When zinc tin oxide (ZnSnO) in P3m1 is calculated with r2SCAN+rVV10, the average volume per atom is 16.8 Å³ per atom.
When lanthanum copper manganese oxide (La<sub>2</sub>CuMnO<sub>6</sub>) in P-1 is calculated with r2SCAN+U, the magnetic moment is 0.00 μB/atom.